## LaRuNAs (P4/nmm)
optB86b-vdW results
volume: 17.3 Å³/atom

## MgB2GeN4 (I-42m), +2.4% uniaxial strain along [100], other dimensions held
r2SCAN results
energy relative to the unstrained cell: 5.542 meV/atom
uniaxial stress, positive in tension: 8.652 GPa

## Sc2Te3 (P21/m)
rev-vdW-DF2 results
remark: doubtful: it includes the strain energy of another functional's geometry
formation energy: -1.23 eV/atom

## RhIr2Al4 (R-3m)
SevenNet-l3i5 (machine-learned potential) results
bulk modulus: 173 GPa

## Na2InAlS4 (I-4)
PBEsol results
electron effective mass: 0.30 m_e

## Ti3Mo2Si2C7 (R3m), -0.75% biaxial strain in the (0001) plane
HSE12 results
volume: 11.9 Å³/atom

## Ag7Sn (Fm-3m)
PBEsol results
formation energy: -0.02 eV/atom

## CaY2SnO6 (R3), +4.5% biaxial strain in the (10-10) plane, other dimensions held
evGW0@r²SCAN results
calculated band gap: 5.22 eV

## BaSrTe2 (R-3m), -1.5% uniaxial strain along [11-20]
r2SCAN results
lowest optical phonon at the zone centre (negative if imaginary): 78.17 cm⁻¹
mean electronic relative permittivity: 5.366
long-wavelength refractive index (mean over directions): 2.316

## GeSi2 (P-3m1), +1.5% biaxial strain in the (0001) plane
GW (G₀W₀@LDA) results
calculated band gap: 0.76 eV

## Sn4SSe2Te (R3m)
r2SCAN results
density: 5.803 g/cm³
mean distance to the nearest neighbour: 2.899 Å
lattice constant a: 4.268 Å
lattice constant c: 43.13 Å
mean distance from the Sn site to its first shell of neighbours: 3.048 Å

## ZrTiSnSe6 (P3m1), +1.5% uniaxial strain along [0001]
r²SCAN+D3(BJ) results
energy relative to the unstrained cell: 0.544 meV/atom
uniaxial stress, positive in tension: 0.463 GPa

## Na2YSbO4 (P2/m)
HSE06 results
remark: without LO-TO splitting
highest zone-center phonon: 494 cm-1

## Sc3YAl2N6 (P-3m1)
PBEsol results
bulk modulus: 213 GPa

## Sn2Ge5Si (R3m)
PBEsol results
volume: 25.2 Å³/atom

## SOBr2 (P2_1/m)
r²SCAN+D3(BJ) results
formation energy: -0.60 eV/atom

## Cd5Se4Te (R3m)
r²SCAN-L results
volume: 30.5 Å³/atom

## Au2AlGaS4 (I-4)
PBEsol results
lowest optical phonon at the zone centre (negative if imaginary): -32.30 cm⁻¹

## Co2NiAl (P4/mmm), -1% uniaxial strain along [110]
HSE03 results
density of states within about 0.2 eV of the Fermi level: 0.311 states/eV per atom
spin polarisation near the Fermi level: -1.83 %
largest spin moment on one atom: 1.988 μB
energy relative to the unstrained cell: 1.400 meV/atom
uniaxial stress, positive in tension: -3.822 GPa

## Co4Zn (I4/m), at 8 GPa
r2SCAN results
magnetic moment: 1.37 μB/atom

## Sn3PbSi2 (Imm2)
PET-OMat-S (machine-learned potential) results
remark: without LO-TO splitting
highest zone-center phonon: 307 cm-1

## SrO3 (Aea2), at 10 GPa
r2SCAN results
longest distance from Sr to its first shell of neighbours: 3.294 Å
change in volume: -11.54 %

## Ag2YInI6 (R3)
r²SCAN+rVV10+SOC results
electron effective mass: 0.61 m_e

## Hf3Pt2 (C2/m)
MACE-MPA-0 (machine-learned potential) results
volume: 21.0 Å³/atom